DFT results

When Cr4ZrMg5O15 (space group Pmm2) is calculated with r²SCAN, the maximum local spin moment is 2.020 μB.

When TiZrSi2 (space group Pmmm) (at 12 GPa) is calculated with r²SCAN, the electronic DOS in a window of about ±0.2 eV centered on the Fermi energy is 0.430 states/eV per atom and the avg. Fermi velocity v_F is 5.740 10⁵ m/s.